## Rh(211) with adsorbed CH2C
rev-vdW-DF2 results
net QTAIM charge on the adsorbate: -0.38 e
adsorption-induced work function change at a coverage of one adsorbate per 1.07 nm²: -0.22 eV
ω_max of the adsorbate (harmonic): 2943 cm-1

## Ru(0001) with adsorbed CH2C(C)C
rev-vdW-DF2 results
net QTAIM charge on the adsorbate: -1.06 e
adsorption-induced work function change at a coverage of one adsorbate per 1.02 nm²: -0.20 eV
ω_max of the adsorbate (harmonic): 3035 cm-1